DFT results

Calculations on orthorhombic In$_{2}$TiO$_{5}$ (Cmcm) (at 300 K) with r²SCAN yield a cubic forces at classical thermal displacements percent of harmonic of 15, a four phonon percent of heat carrying phonons scattering of 8 and a tunnelling percent of conductivity of 9.